| Crystal | System | Functional | Remark | ¹⁷O quadrupolar coupling constant C_Q [MHz] |
|---|---|---|---|---|
| InGaZnO4 with an amorphous structure | O atom (bonded to 4 In; 3.58 Å from the defect) at interstitial H (charge -1; as a hydroxyl; nearest metals Ga at 2.3 Å, In at 2.4 Å, Ga at 2.4 Å, Ga at 2.6 Å and In at 3.0 Å) | HSE06 on r²SCAN geometries | such values missed their lab check; a learned potential made the glass; metals trap two of the electrons, and in HSE06 such forms are almost never as stable as charge +1; includes a lasting rearrangement of the glass | -1.95 |